DFT results

| crystal | symmetry | case | functional | result |
|---|---|---|---|---|
| In2GaAlO6 | P-6m2 | -2.25% biaxial strain in the (0001) plane, other dimensions held | GGA-PBE | E_strain 16.53 meV per atom; mean biaxial stress (tension positive) -10.30 GPa |
| CoFe2 | Fmmm | -3% biaxial strain in the (001) plane, other dimensions held | MEAM (force field) | E_strain 31.60 meV per atom; mean biaxial stress (tension positive) -15.88 GPa |
| GaAl2InO6 | Cm | +1% biaxial strain in the (001) plane | GGA-PBE | E_strain 1.125 meV per atom; mean biaxial stress (tension positive) 2.057 GPa |
| Ti4ZnGeC2 | P-6m2 | +2% biaxial strain in the (10-10) plane, other dimensions held | PET-MAD-S 1.6 (machine-learned potential) | E_strain 10.48 meV per atom; mean biaxial stress (tension positive) 5.791 GPa |
| CoPd | Cmmm | +2% uniaxial strain along [001] | EAM (force field) | E_strain 1.458 meV per atom; uniaxial stress (+ tensile, − compressive) 1.841 GPa |
| w-aluminum nitride | - | -2.25% uniaxial strain along [11-20], other dimensions held | PET-OMat-S (machine-learned potential) | E_strain 6.570 meV per atom; uniaxial stress (+ tensile, − compressive) -8.907 GPa |
| ε-Cu3Sn | Pmmn | +3.6% biaxial strain in the (001) plane, other dimensions held | SevenNet-l3i5 (machine-learned potential) | E_strain 25.45 meV per atom; mean biaxial stress (tension positive) 7.138 GPa |
| GePb3C3Sn | Pmm2 | -2.25% uniaxial strain along [100] | MACE-MPA-0 (machine-learned potential) | E_strain 2.869 meV per atom; uniaxial stress (+ tensile, − compressive) -1.921 GPa |
| rock-salt lead selenide | Fm-3m | -0.8% biaxial strain in the (110) plane | PET-OMat-S (machine-learned potential) | E_strain 0.902 meV per atom; mean biaxial stress (tension positive) -0.621 GPa |
| ordered W0.75Mo0.25S2 | P-6m2 | -0.75% biaxial strain in the (0001) plane | PBE+D3(BJ) | E_strain 1.842 meV per atom; mean biaxial stress (tension positive) -2.292 GPa |
| Mg2ZnO3 | P3m1 | -0.8% biaxial strain in the (0001) plane | rigid-ion Morse (force field) | E_strain 0.678 meV per atom; mean biaxial stress (tension positive) -1.184 GPa |
| AuAg2In | P3m1 | +2.4% biaxial strain in the (11-20) plane | PET-OMat-S (machine-learned potential) | E_strain 3.491 meV per atom; mean biaxial stress (tension positive) 1.195 GPa |